DFT results

Calculations on La5Si3 in P63/mcm with r2SCAN+rVV10 yield a calculated energy gap of 0.00 eV. In experiments on La5Si3 (I4/mcm), the band gap is 0 eV (a metal, no gap).

Calculations on V15MnSi8O56 in R3 with DFT-HSE06 yield a calculated energy gap of 3.33 eV.

With HSE06+D3, we obtain for hexagonal CdSe a calculated energy gap of 1.64 eV. In experiments on it, the band gap is 1.7 eV (300 K).

With DFT-HSE06, we obtain for Na2Te4O9 in P-1 a calculated energy gap of 4.25 eV.

With DFT-HSE06, we obtain for Pb2TeCl2 in P-3m1 a calculated energy gap of 1.99 eV.

With DFT-r2SCAN, we obtain for Ag8RhGe8Si7P24 in Cm a calculated energy gap of 0.00 eV.

With r2SCAN+rVV10, we obtain for W8Ta in I4/mmm a calculated energy gap of 0.00 eV.

Calculations on ZnLiKTe2 in I-4m2 with DFT-HSE06 yield a calculated energy gap of 2.39 eV.

Calculations on Sn2SrO3 in Pcca with DFT-HSE06 yield a calculated energy gap of 2.76 eV.

With DFT-HSE06, we obtain for Nb8In7AgF48 in R-3 a calculated energy gap of 3.74 eV.

Calculations on hexagonal BiPO4 in P3121 with DFT-HSE06 yield a calculated energy gap of 5.78 eV. When BiPO4 (phase not stated) is measured, the band gap is 3.85 eV.

Calculations on PbLa2Te in R-3m with r2SCAN+rVV10 yield a calculated energy gap of 0.00 eV.

Calculations on Ti2PbO6 in Pbcn with DFT-HSE06 yield a calculated energy gap of 3.29 eV.

With DFT-HSE06, we obtain for GaInBr4 in P2/c a calculated energy gap of 3.74 eV.

Calculations on AlGaHgO4 in Imma with DFT-HSE06 yield a calculated energy gap of 2.50 eV.

With r2SCAN+U, we obtain for V2O5 in Cmcm a calculated energy gap of 2.63 eV. When V2O5 (Pmmn) is measured, the band gap is 2.17 eV.

Calculations on AuSiP in R3m with G0W0 with spin-orbit coupling yield a calculated energy gap of 1.40 eV.

With DFT-HSE06, we obtain for Rb2SnO3 in Cmcm a calculated energy gap of 3.94 eV.

Calculations on Hf8CrZn7F48 in C2/m with PBE0 yield a calculated energy gap of 4.49 eV.

With r2SCANh, we obtain for Be7Cd8HgO16 in I-4 a calculated energy gap of 1.95 eV.

Calculations on CuBaSiTe3 in Pc (start: r²SCAN) with GW (G0W0@r2SCAN) yield a calculated energy gap of 2.20 eV. In experiments on CuBaSiTe3 (monoclinic), the band gap is 1.65 eV.

With DFT-HSE06, we obtain for Al2Mg2Po5 in P-3m1 a calculated energy gap of 0.23 eV.

With DFT-HSE06, we obtain for BaY2O4 in Pnma a calculated energy gap of 4.84 eV.

With DFT-r2SCAN, we obtain for AlRhSc in Pnma a calculated energy gap of 0.00 eV.

Calculations on Bi2NiO6 in P42/mnm with r2SCANh yield a calculated energy gap of 0.47 eV.

With GW (G0W0@r2SCAN), we obtain for Na5P3O10·6H2O in P-1 a calculated energy gap of 8.50 eV.

Calculations on AgZnInTe3 in I-42d with G0W0 with spin-orbit coupling yield a calculated energy gap of 1.12 eV.

With DFT-HSE06, we obtain for AlTa3N in Cmcm a calculated energy gap of 0.00 eV.

With DFT-r2SCAN, we obtain for CoDySi2 in Cmcm (remark: 4f levels left out) a calculated energy gap of 0.00 eV.

Calculations on AlBa2Ge2 in C2/m with DFT-PBEsol yield a calculated energy gap of 0.00 eV.

Calculations on Ag2GaAlO4 in P-3m1 with G0W0 with spin-orbit coupling yield a calculated energy gap of 2.48 eV.

With DFT-HSE06, we obtain for Ge3As2Se6 in R-3m a calculated energy gap of 0.57 eV.